## Bi4SeY5 (I4/m), neutral vacancy on the Y sublattice (V_Y) (next to 5 Bi and 1 Se), cell size N_atoms = 30
r2SCAN meta-GGA results
density of states within about 0.4 eV of the Fermi energy: 0.162 states/eV per atom

## URuB4 (Cmmm)
GGA-PBEsol results
density of states within about 0.4 eV of the Fermi energy: 0.927 states/eV per atom

## Al3RhS6(11-20) (R-3), slab thickness = 6.0 Å
HISS results
remark: doubtful: it includes the strain energy of another functional's geometry
surface energy γ: 0.6 J m⁻²

## ordered YPt2In0.5Ga0.5(10-10) (P-3m1), slab thickness = 11.5 Å
v2-sregTM results
density of states within about 0.2 eV of the Fermi energy: 0.516 states/eV per atom

## Ag4IrPt7Zr4 (Immm), middle dopant–dopant configuration
optB88-vdW results
remark: doubtful: it includes the strain energy of another functional's geometry
binding energy Eb of the defect pair (negative for attraction): -0.003 eV

## GeSi2Ti5 (Fmmm), neutral Ge-on-Ti antisite defect (Ge_Ti) (14-fold site), 32-atom cell, chemical potentials of the pure elements
r2SCAN meta-GGA results
defect formation energy: 2.0 eV

## BaSr, (001) film, about 10 Å thick, with La for the outermost Ba
HSE06 hybrid DFT results
calculated energy gap: 0.0 eV

## Hf3O8Sn (C2/m), neutral vacancy on the Hf sublattice (V_Hf) (site 1 of 2), 36-atom cell, chemical potentials of the pure elements
HSE06 hybrid DFT results
defect formation energy: 18.7 eV

## MgO (Fm-3m), Hf incorporated on the Mg sublattice (Hf_Mg), site fraction 1/27
HSE06 hybrid DFT results
remark: doubtful: it includes the strain energy of another functional's geometry
energy of substitution: 4.8 eV

## SbSc5Te4 (I4/m), S incorporated on the Te sublattice (S_Te), site fraction 1/12
HSE06 hybrid DFT results
energy of substitution: -1.8 eV

## Al4MoRu (Cmmm)
PET-OMat-S (machine-learned potential) results
formation energy from the elements: -0.4 eV per atom

## Co3GaAl3 (R-3m)
SevenNet-l3i5 (machine-learned potential) results
arithmetic mean of the Voigt and Reuss shear moduli: 65.37 GPa
Hill-averaged Young's modulus: 170.9 GPa
C11: 249.4 GPa
C12: 107.7 GPa
C13: 83.40 GPa
C33: 279.8 GPa

## fcc Zr, neutral native Zr interstitial (Zr_i), 27-atom cell, chemical potentials of the pure elements
MEAM (force field) results
defect formation energy: 7.2 eV

## ScAlN2 (Pmm2), neutral N vacancy (site 6 of 6), 48-atom cell
r2SCAN meta-GGA results
mean outward displacement of first-shell atoms from the defect site: 0.056 angstrom
maximum host-atom displacement Δr_max: 0.085 angstrom

## Ag2HgS3SeSi (Cm)
GGA-PBEsol results
S-wave velocity of the polycrystalline material: 1.707 km/s
Debye temperature from elastic constants: 203.1 K

## ordered In0.375Ga0.625P0.25As0.75 (C2), neutral Ga-on-In antisite defect (Ga_In) (next to 3 As and 1 P), 32-atom cell, chemical potentials of the pure elements
HSE06 hybrid DFT results
remark: doubtful: it includes the strain energy of another functional's geometry
defect formation energy: -0.3 eV

## CSc6Si2 (Fm-3m), Zr incorporated on the Sc sublattice (Zr_Sc), site fraction 1/24
HSE06 hybrid DFT results
energy of substitution: 0.0 eV

## GeHf6Sn2, thin (10-10)-oriented layer, thickness t ≈ 13 Å (ordered-cell indices)
HISS results
density of states within about 0.2 eV of the Fermi energy: 0.433 states/eV per atom

## Ta3Sn (Pm-3n), Hf substituting for Ta, 1 in 24
GGA-PBEsol results
energy of substitution: 0.0 eV

## AgCoF4 (P2/m)
HISS results
remark: doubtful
calculated maximum bandgap in the neighbourhood of the Fermi energy: 2.599 eV

## Nb2Te3 (P21/m), (110) surface, 9.5 Å film
MS0 results
remark: doubtful: it includes the strain energy of another functional's geometry
surface energy γ: 0.9 J m⁻²

## Ge2HfNi(100) (Pmn2_1), slab thickness = 3.9 Å
r2SCAN meta-GGA results
surface energy γ: 1.2 J m⁻²

## AsCaCu(110) (I4_1md), slab thickness = 4.3 Å
HSEsol+SOC results
remark: doubtful: this k-mesh is coarse for a metal
E_vac − E_CBM: 3.7 eV

## Ge2Hf3Pd4Si2 (C2/m), neutral O at an interstitial site (O_i), 33-atom cell, chemical potentials of the pure elements
optB88-vdW results
remark: doubtful: it includes the strain energy of another functional's geometry
defect formation energy: -2.6 eV

## Ge2NbSb2V (P4mm), Sc incorporated on the Nb sublattice (Sc_Nb), site fraction 1/4
PET-MAD-S 1.6 (machine-learned potential) results
energy of substitution: -0.6 eV

## NbWMo (C2/m)
r2SCAN meta-GGA results
a-axis length: 9.600 angstrom
unit-cell parameter b: 4.520 angstrom
c-axis length: 5.560 angstrom
calculated density: 12.57 g/cm^3
⟨dNN⟩: 2.753 angstrom
β (conventional cell): 125.3 deg

## NiCu, (001) film, about 8 Å thick ({10-11} on the underlying hexagonal axes), with Ag for the outermost Cu
GGA-PBEsol results
net magnetic moment μ: 0.1 μB per atom

## IrMgO6Sr(11-20) (P312), slab thickness = 7.8 Å
r2SCAN meta-GGA results
work function Φ: 5.2 eV

## AgAlAuY(110) (F-43m), slab thickness = 9.5 Å
r2SCAN meta-GGA results
density of states within about 0.2 eV of the Fermi energy: 0.483 states/eV per atom

## Au5Pd4, thin (100)-oriented layer, roughly 8 Å in thickness, corresponding to a {110} face of the cubic parent
r2SCAN meta-GGA results
density of states within about 0.2 eV of the Fermi energy: 0.757 states/eV per atom

## AsMg2PPt5 (P4mm)
GGA-PBEsol results
bulk modulus B0: 167 GPa

## AgTeSe4 (P2/c), (110) surface, 7.9 Å film
GGA-PBEsol results
surface energy γ: 0.1 J m⁻²